r2SCAN + harmonic transition-state theory predicts that migration of the P interstitial in VSi$_2$ (space group P6$_2$22) (P kicks out Si and occupies its site en route, parallel to [001], the direction of fastest transport, in 1 bar PH$_3$ + 1 bar H$_2$, dilute-solution approximation, ignoring compound precipitation) (remark: not checked against measurements; one saddle of the network is mostly a move of host atoms, with an assumed prefactor; a lower path may have been missed) has a log₁₀ of the permeability Φ (atoms m⁻¹ s⁻¹) at 100 °C of -50.6, a log₁₀ of the permeability Φ (atoms m⁻¹ s⁻¹) at 400 °C of -17.8 and a log₁₀ of the permeability Φ (atoms m⁻¹ s⁻¹) at 800 °C of -2.5.